First-principles data

La₆ZnGe₂S₁₄ (P3); r2SCAN; ⟨q_Bader⟩(La) 1.96 e; ⟨q_Bader⟩(Zn) 0.97 e; ⟨q_Bader⟩(Ge) 1.44 e; ⟨q_Bader⟩(S) -1.11 e
NaMnCrF₆ (P321); r2SCAN+U; ⟨q_Bader⟩(Na) 0.91 e; ⟨q_Bader⟩(Mn) 1.67 e; ⟨q_Bader⟩(Cr) 2.05 e; ⟨q_Bader⟩(F) -0.77 e
Zr₃WFe₈ (R3m); r2SCAN; ⟨q_Bader⟩(Zr) 1.40 e; ⟨q_Bader⟩(W) -0.28 e; ⟨q_Bader⟩(Fe) -0.49 e
C18H20B2F6MnN12Sb (P-1); r2SCAN+rVV10; ⟨q_Bader⟩(Mn) 1.63 e; ⟨q_Bader⟩(Sb) 3.39 e; ⟨q_Bader⟩(B) 2.19 e; ⟨q_Bader⟩(C) 0.30 e; ⟨q_Bader⟩(N) -0.94 e; ⟨q_Bader⟩(H) 0.04 e
Sc₂CoAgSn₂ (P3m1); r2SCAN; ⟨q_Bader⟩(Sc) 1.53 e; ⟨q_Bader⟩(Co) -0.62 e; ⟨q_Bader⟩(Ag) -0.90 e; ⟨q_Bader⟩(Sn) -0.77 e
LiAlSi (F-43m); r2SCAN; ⟨q_Bader⟩(Li) 0.86 e; ⟨q_Bader⟩(Al) 1.75 e; ⟨q_Bader⟩(Si) -2.60 e
O3-NaCoO₂ (R3̄m); r2SCAN+U; ⟨q_Bader⟩(Na) 0.86 e; ⟨q_Bader⟩(Co) 1.47 e; ⟨q_Bader⟩(O) -1.17 e
NaCa₂BiCl₈ (P2/m); r2SCAN+rVV10; ⟨q_Bader⟩(Na) 0.89 e; ⟨q_Bader⟩(Ca) 1.61 e; ⟨q_Bader⟩(Bi) 1.80 e; ⟨q_Bader⟩(Cl) -0.74 e
C₁₂H₁₆N₂O₅S (P1̄); r2SCAN+rVV10; ⟨q_Bader⟩(C) 0.28 e; ⟨q_Bader⟩(H) 0.17 e; ⟨q_Bader⟩(O) -1.31 e; ⟨q_Bader⟩(N) -1.39 e; ⟨q_Bader⟩(S) 3.22 e
BiNb6Te8 (P-3); r2SCAN; ⟨q_Bader⟩(Bi) 0.30 e; ⟨q_Bader⟩(Nb) 0.96 e; ⟨q_Bader⟩(Te) -0.76 e
AuZn₁₅ (P6̄m2); r2SCAN; ⟨q_Bader⟩(Au) -0.89 e; ⟨q_Bader⟩(Zn) 0.06 e
YAuAs2 (Cmce); r2SCAN; ⟨q_Bader⟩(Y) 1.79 e; ⟨q_Bader⟩(Au) -0.29 e; ⟨q_Bader⟩(As) -0.75 e
CrNiRhPt (Pmmm); r2SCAN; ⟨q_Bader⟩(Cr) 1.05 e; ⟨q_Bader⟩(Ni) 0.15 e; ⟨q_Bader⟩(Rh) -0.36 e; ⟨q_Bader⟩(Pt) -0.85 e
Rb₃PuF₆ (C2); r2SCAN+U; ⟨q_Bader⟩(Rb) 0.91 e; ⟨q_Bader⟩(Pu) 2.27 e; ⟨q_Bader⟩(F) -0.83 e
Ca₃Mg₉Pd₂ (Immm); r2SCAN; ⟨q_Bader⟩(Ca) 1.28 e; ⟨q_Bader⟩(Mg) 0.46 e; ⟨q_Bader⟩(Pd) -3.97 e
La₆SnGe (P4/mmm); r2SCAN; ⟨q_Bader⟩(La) 0.61 e; ⟨q_Bader⟩(Sn) -1.84 e; ⟨q_Bader⟩(Ge) -1.84 e